First-principles data

gas-phase dissociation Pt(MeCp)Me2(NH2)⁻ (rearranged) → PtMe2(NH2) + MeCp⁻ by ωB97M-V//ωB97X-D3(BJ) (remark: not checked against measurements) => reaction energy for dissociation at 0 K 1.95 eV
gas-phase dissociation W(CO)4(thf)⁺ → W(CO)4⁺ + THF, thf: tetrahydrofuran by ωB97M-V//ωB97X-D3(BJ) (remark: not checked against measurements; far from the other functionals) => reaction energy for dissociation at 0 K 2.60 eV
gas-phase dissociation SiCpF3⁻ → SiCpF2⁻ + F by ωB97M-V//ωB97X-D3(BJ) (remark: not checked against measurements; the ion is at best metastable) => reaction energy for dissociation at 0 K 4.30 eV
the gas-phase dissociation RhCp(CO)(thf)⁻ (in loosely held pieces) → RhCp(CO)⁻ + THF, thf: tetrahydrofuran by ωB97M-V//ωB97X-D3(BJ) (remark: not checked against measurements) => reaction energy for dissociation at 0 K 0.36 eV
gas-phase dissociation Co(CO)2(NO)(py)⁺ → Co(CO)2(py)⁺ + NO, py: pyridine by ωB97M-V//ωB97X-D3(BJ) (remark: not checked against measurements; spin-contaminated) => reaction energy for dissociation at 0 K 0.77 eV
the gas-phase dissociation FeCpEt(CO)2⁻ → FeEt(CO)2 + Cp⁻ by ωB97M-V//ωB97X-D3(BJ) (remark: not checked against measurements; the double hybrid and the other functionals disagree) => reaction energy for dissociation at 0 K 1.72 eV
gas-phase dissociation CoCp(C2Me2)(CO)⁺ → CoCp(C2Me2) + CO⁺, C2Me2: 2-butyne by ωB97M-V//ωB97X-D3(BJ) (remark: not checked against measurements; the double hybrid and the other functionals disagree; a ground state's spin is unsure) => reaction energy for dissociation at 0 K 8.58 eV
the gas-phase dissociation SeCl(OtBu)⁺ → SeCl + OtBu⁺ (rearranged) by ωB97M-V//ωB97X-D3(BJ) (remark: not checked against measurements; the ion is at best metastable) => reaction energy for dissociation at 0 K -0.19 eV
the gas-phase dissociation YH(tBu)2⁺ (rearranged) → Y(tBu)2 + H⁺ by ωB97M-V//ωB97X-D3(BJ) (remark: not checked against measurements) => reaction energy for dissociation at 0 K 10.12 eV
gas-phase dissociation SiCl2(PMe3)⁻ (in loosely held pieces) → SiCl(PMe3) + Cl⁻ by ωB97M-V//ωB97X-D3(BJ) (remark: not checked against measurements) => reaction energy for dissociation at 0 K 1.11 eV
gas-phase dissociation ScCp2H⁻ → ScCp2 + H⁻ by ωB97M-V//ωB97X-D3(BJ) (remark: not checked against measurements) => reaction energy for dissociation at 0 K 2.39 eV
gas-phase dissociation MnCp(CO)2(NH3)⁺ → Mn(CO)2(NH3)⁺ + Cp by ωB97M-V//ωB97X-D3(BJ) (remark: not checked against measurements; the double hybrid and the other functionals disagree) => reaction energy for dissociation at 0 K 3.12 eV